{"compound": "hexagonal La2O3", "system": "pair made of the O vacancy and a substitutional Y impurity at the La site, charge -2, on the O site with 6 La at 2.73 Å, atom: O with 1 Y at 2.35 Å and 3 La at 2.36 to 2.50 Å, 2.3 Å from the defect", "method": "r2SCAN ΔSCF", "remark": "such values missed their lab check", "initial-state part of the O 1s shift (relative to the same site in the perfect crystal) [eV]": -0.24}